First-principles data

BEEF-vdW on rescaled rev-vdW-DF2 geometries gives a layer of atomic O on the Al/Ni-terminated NiAl(110) surface (10.0 O atoms/nm²) (remark: the same calculation in rev-vdW-DF2 missed its lab check on pure metals) a mean adsorption energy per O atom (O taken from gaseous H2O minus H2, negative if exothermic) of -1.00 eV.